When CdIn2SiO6 [P4/mmm] (at 8 GPa) is calculated with GGA-PBE, the (V − V_0)/V_0 is -5.255 %. When hcp Ru [P63/mmc] (+1.5% biaxial strain in the (0001) plane) is calculated with GGA-PBEsol, the DOS within ~0.2 eV of E_F is 0.784 states/eV per atom, the Fermi-surface average of v_F is 6.810 10⁵ m/s, the strain energy E_s is 11.53 meV/atom and the half-trace of the in-plane stress tensor (compression negative) is 9.737 GPa. When Sc2Ge2Te5 [No. 164] (-1.2% biaxial strain in the (0001) plane) is calculated with rev-vdW-DF2, the strain energy E_s is 2.305 meV/atom and the half-trace of the in-plane stress tensor (compression negative) is -1.053 GPa. When VZrS4 [No. 10] is calculated with HSEsol, the maximum site-projected spin moment is 1.003 Bohr magnetons. We ran MACE-MPA-0 (machine-learned potential) on CoZnTe2 [No. 156] and found that its elastic stiffness coefficient c44 is 14.51 GPa, its ν_VRH is 0.335, its longitudinal acoustic velocity (polycrystalline average) is 3.155 km/s, its polycrystalline shear wave velocity is 1.572 km/s and its θ_D^el is 175.5 K. When Ge3Si5 [No. 35] (at 4 GPa) is calculated with GGA-PBE, the lowest zone-centre optic mode frequency (negative when imaginary) is 81.19 cm⁻¹. When IrNi3Sn4 [R3m] is calculated with PET-OMat-S (machine-learned potential), the formation energy is -0.10 eV per atom. We ran GGA-PBEsol on B1 lanthanum antimonide (+1.5% biaxial strain in the (001) plane) and found that its lowest zone-centre optic mode frequency (negative when imaginary) is 118.2 cm⁻¹. We ran AM05 on CuFePt2F12 [P-1] and found that its magnetic moment is 0.31 Bohr magnetons per atom. When Janus SnSSe [No. 156] (-0.75% biaxial strain in the (0001) plane) is calculated with PBE+D3(BJ), the lowest zone-centre optic mode frequency (negative when imaginary) is 142.7 cm⁻¹. We ran PBE+D3(BJ) on TaReS3Se [P3m1] and found that its volume per atom is 18.2 Å3/atom. We ran SevenNet-0 (machine-learned potential) on full-Heusler CrFe2Si and found that its formation energy is -0.38 eV per atom. We ran SevenNet-l3i5 (machine-learned potential) on HfWN2 [No. 174] and found that its elastic stiffness coefficient c44 is 112.2 GPa, its ν_VRH is 0.364, its longitudinal acoustic velocity (polycrystalline average) is 5.411 km/s, its polycrystalline shear wave velocity is 2.499 km/s and its θ_D^el is 369.0 K. We ran optB88-vdW on HfMoN2 [No. 187] and found that its DOS within ~0.2 eV of E_F is 0.429 states/eV per atom and its Fermi-surface average of v_F is 4.323 10⁵ m/s. When Zn4Ta2O9 [No. 165] (-0.5% biaxial strain in the (0001) plane) is calculated with PET-MAD-S 1.6 (machine-learned potential), the strain energy E_s is 0.603 meV/atom and the half-trace of the in-plane stress tensor (compression negative) is -1.795 GPa. We ran r²SCAN on FePt2Pd [No. 123] (remark: not the ground state) and found that its lowest zone-centre optic mode frequency (negative when imaginary) is 103.0 cm⁻¹. When PbTiO3 [R3m] is calculated with GW (G₀W₀@LDA), the calculated E_g is 3.57 eV. When Sr2HfZrO6 [No. 12] is calculated with MACE-MPA-0+D3(BJ) (machine-learned potential), the formation energy is -3.57 eV per atom. When Li2CoTiO4 [No. 1] (Cm order) is calculated with HSE, the maximum site-projected spin moment is 2.588 Bohr magnetons. When Hf3NiSi4 [No. 6] (+2.25% biaxial strain in the (010) plane) is calculated with GGA-PBE, the DOS within ~0.2 eV of E_F is 0.512 states/eV per atom. We ran GGA-PBE on Ir2Co3 [No. 71] (-0.75% biaxial strain in the (001) plane) and found that its DOS within ~0.2 eV of E_F is 1.293 states/eV per atom, its spin polarisation in the vicinity of the Fermi level is -26.90 %, its maximum site-projected spin moment is 1.643 Bohr magnetons, its strain energy E_s is 2.178 meV/atom and its half-trace of the in-plane stress tensor (compression negative) is -3.572 GPa. When Al2B2N3As [No. 187] is calculated with LDA, the calculated E_g is 0.56 eV. When RbKS3 [No. 36] (+3% uniaxial strain along [001], other dimensions held) is calculated with GGA-PBEsol, the static dielectric constant ε_0 is 7.6. When TaNb3N4 [No. 12] is calculated with r²SCAN, the unit cell dimension a is 10.32 Å, the b-axis lattice constant is 3.096 Å, the c-axis length is 5.478 Å, the theoretical density is 9.914 g/cm^3, the mean NN distance is 2.154 Å and the conventional-cell β is 99.33 °. When K2Na3F5 [No. 139] is calculated with PET-MAD-S 1.6 (machine-learned potential), the elastic stiffness coefficient c44 is 17.36 GPa, the ν_VRH is 0.256, the longitudinal acoustic velocity (polycrystalline average) is 5.200 km/s, the polycrystalline shear wave velocity is 2.977 km/s and the θ_D^el is 397.3 K. When Pb2CO3Br2 [No. 127] (at 2.5 GPa) is calculated with WC, the calculated direct band gap is 2.640 eV. When HfO2 [P42/nmc] (at 3 GPa) is calculated with PET-OMat-S+D3(BJ) (machine-learned potential), the lowest zone-centre optic mode frequency (negative when imaginary) is 98.27 cm⁻¹. When ScAlN2 [No. 156] is calculated with GW (G₀W₀@PBE), the calculated direct band gap is 4.540 eV. We ran GGA-PBE on Fe13Co3 [No. 123] (+1.5% biaxial strain in the (001) plane) and found that its unit cell dimension a is 5.788 Å, its c-axis length is 5.605 Å, its theoretical density is 7.984 g/cm^3, its mean NN distance is 2.477 Å, its min. Fe–1NN distance is 2.473 Å and its d_max from Fe to its first coordination shell is 2.487 Å. When ScVCl8 [No. 3] is calculated with GGA-PBE (remark: doubtful: it includes the strain energy of another functional's geometry), the formation energy is -1.48 eV per atom. When SiO2 [P6322] (+1.5% biaxial strain in the (11-20) plane) is calculated with PBE+D3, the effective mass of electrons is 0.56 m₀. Measurements on SiO2 (amorphous) find an electron mass of 0.5 m_e (film, tunnelling effective mass, thermally grown thin oxide, Fowler-Nordheim tunnelling). When PtZrTaNbS8 [No. 10] is calculated with r2SCAN+rVV10, the DOS within ~0.4 eV of E_F is 0.412 states/eV per atom.